Simulation summary

Al<sub>3</sub>Sc [Pm-3m, no. 221], freestanding [100]-oriented nanowire, 2.53 nm in diameter,, 120-atom Al<sub>90</sub>Sc<sub>30</sub> repeat unit
functional: RPBE on rescaled r²SCAN geometries
remark: this method missed its lab check on elements' work functions
workfunction ϕ: 3.74 eV

CH<sub>3</sub>C-covered Al-terminated NiAl(100), lateral cell area: 1.0 nm²
functional: rev-vdW-DF2
remark: a forced packing, past saturation
work function at a coverage of 12.1 per nm²: 3.43 eV
adsorbate Bader charge, averaged over the adlayer, at 12.1 adsorbates/nm²: -1.82 e

bare Mo(211), 0.97 nm² cell
functional: r²SCAN+rVV10
remark: r2SCAN+rVV10's magnetism here may be an artefact
vacuum level relative to the Fermi level: 4.20 eV

TiSi<sub>2</sub> [Cmcm, no. 63], freestanding [100]-oriented nanowire, 1.04 nm in diameter,, 21-atom Ti<sub>7</sub>Si<sub>14</sub> repeat unit
functional: PBEsol on rescaled r²SCAN geometries
remark: this method missed its lab check on elements' work functions
workfunction ϕ: 4.53 eV

NbAs [I4<sub>1</sub>md, no. 109], freestanding 2.95 nm (001) film, asymmetric slab of 20 atomic layers, Nb-terminated top surface
functional: RPBE on rescaled r²SCAN geometries
remark: this method missed its lab check on elements' work functions
mean work function φ (upper and lower surfaces): 4.26 eV

adsorbed layer of N atoms on Rh(100), lateral cell area: 1.16 nm²
functional: rev-vdW-DF2
remark: the surface itself rearranges; at best metastable in rev-vdW-DF2; may be far too high, as forms that rebuild the surface were set aside
work function at a coverage of 15.5 per nm²: 6.25 eV
adsorbate Bader charge, averaged over the adlayer, at 15.5 adsorbates/nm²: -0.68 e

OsSi [Pm-3m, no. 221], freestanding 2.29 nm (110) film, 11-layer slab
functional: r²SCAN
remark: this method missed its lab check on elements' work functions
workfunction ϕ: 5.09 eV

cubic-phase TaN (100) surface, bare before adsorption, with 7.8 × 10¹⁴ H atoms/cm² adsorbed, A = 0.77 nm² per surface cell
functional: RPBE//r²SCAN+rVV10
remark: a rebuilt layer, which a real surface needn't reach; r2SCAN+rVV10's magnetism here may be an artefact; the starting surface has a lower form
vacuum level relative to the Fermi level: 3.36 eV
work function shift with respect to the unmodified surface: 0.42 eV